First-principles data

Pb2Se5 (P21212) / r²SCAN+rVV10 / K_0: 23 GPa
PdGe2 (#225) / DFT (r2SCAN) / K_0: 111 GPa